- Si(100)-(2×1), with one H on each dimer atom, C atom (in C5H7CuO2; bonded to O and 2 C; one of 2 alike) of the adsorbed product of the step Si-H* + Cu(acac)2 → Si-Cu(acac)* + Hacac, coverage 0.85 per nm²: r2SCAN ΔSCF on r2SCAN+rVV10 geometries (remark: not checked against measurements; the product may have lower forms) initial-state contribution to the C 1s core-level shift relative to C bonded to 4 H in gas-phase CH4 3.18 eV
- glassy La2Si2O7, reaction Si-O + HBr → Si-Br + H-O of one molecule with one Si-O bond, lowest value found among bonds of this type: r2SCAN+rVV10 (remark: this method missed its lab check on reaction energies; a learned potential made the glass; the search is unsure in glasses with a metal) energy of reaction from the separated gas molecule and glass, negative when energetically favored -0.57 eV